Simulation summary

When the (201) face of CuBaSi (No. 198) is calculated with r2SCAN+rVV10 (remark: on (201), nearest to Ba and Si), the NH3 dissociation barrier relative to the adsorbed molecule at the DFT level used is 0.76 eV, the ETS for NH3 dissociation with this run's functional is -0.10 eV and the energy of NH3 fragments coadsorbed on neighboring sites, in the trial's functional is -1.19 eV.
We ran r2SCAN on a neutral N vacancy in CoMn3Mo2N6 (R3m) and found that its change in net magnetic moment per vacancy is 0.96 μ_B.
We ran r2SCAN on Al2Si34C35O (No. 25) and found that its theoretical E_gap is 1.6 eV.
When Sc2Mn6O9 (No. 162) is calculated with HSE06, the theoretical smallest valence-to-conduction band separation at the same k-point is 3.73 eV, the density is 4.82 g/cc and the decomposition energy (negative if stable) is 65 meV per atom.
We ran r2SCAN on Al2RhSi (No. 194) and found that its magnetic moment is 0.0 μB per atom.
When W5Si3 (pentatungsten trisilicide) (No. 129) is calculated with r2SCAN, the density is 14.39 g/cc, the decomposition energy (negative if stable) is 6 meV per atom, the E_coh per atom is 6.90 eV per atom and the Fermi-level density of states is 0.27 per eV per atom. Experiment gives W5Si3 (I4/mcm) a density of 14.4 g/cm³ (298 K).
When CdC2O4 (cadmium oxalate) (No. 14) is calculated with HSE06, the theoretical smallest valence-to-conduction band separation at the same k-point is 5.18 eV and the theoretical Eg^SOC is 5.09 eV.
When MoNb8TiCu8Li2Cs20Te40 (No. 5) is calculated with r2SCAN, the magnetic moment is 0.0 μB per atom.